Simulation summary

Y3Ni6Al2 (Im-3m, no. 229) by GAM → average DOS within approximately ±0.4 eV of the Fermi level 0.647 states/eV per atom
La4Ag3Cu (P4/mmm, no. 123) by DFT-LDA → average DOS within approximately ±0.2 eV of the Fermi level 1.141 states/eV per atom
In4AlAs3Sb2 (R3m, no. 160), (11-20) slab, slab thickness = 6.5 Å by optPBE-vdW → electron affinity χ 4.61 eV
RaBe2P2 (I4/mmm, no. 139), (100) slab, slab thickness = 7.5 Å by BEEF-vdW → ionisation energy 4.32 eV